FeIBr (No. 17) / r2SCAN+rVV10 / energy cost of exfoliation per unit area (ΔE_exf) 12.5 meV/Å² / exfoliation energy per unit area without the van der Waals term 2.6 meV/Å²
ThZr3ICl3 (Pm) / optB86b-vdW / energy cost of exfoliation per unit area (ΔE_exf) 16.4 meV/Å²
ZrTe₃ (No. 11) / r2SCAN+rVV10 / energy cost of exfoliation per unit area (ΔE_exf) 23.5 meV/Å²
SbTe3 (C2) / r2SCAN+rVV10 / energy cost of exfoliation per unit area (ΔE_exf) 22.2 meV/Å² / exfoliation energy per unit area without the van der Waals term 7.3 meV/Å²
α-PtO₂ (No. 186) / r2SCAN+D4 / energy cost of exfoliation per unit area (ΔE_exf) 23.8 meV/Å²
AgGeSb₂Te₅ (No. 156) / r2SCAN+D4 / energy cost of exfoliation per unit area (ΔE_exf) 28.9 meV/Å² / exfoliation energy per unit area without the van der Waals term 14.4 meV/Å²
SrNI (No. 12) / vdW-DF-cx / energy cost of exfoliation per unit area (ΔE_exf) 13.8 meV/Å²
CrSBr (No. 59) / r2SCAN+rVV10 / energy cost of exfoliation per unit area (ΔE_exf) 15.0 meV/Å² / exfoliation energy per unit area without the van der Waals term 2.2 meV/Å²
MgAl₂Te₄ (No. 156) / vdW-DF3-opt2 / energy cost of exfoliation per unit area (ΔE_exf) 16.3 meV/Å²
GdBrCl₂ (No. 12) / r2SCAN+rVV10 / energy cost of exfoliation per unit area (ΔE_exf) 9.6 meV/Å²
Te2Br (P4/nmm) / r2SCAN+rVV10 / energy cost of exfoliation per unit area (ΔE_exf) 13.7 meV/Å²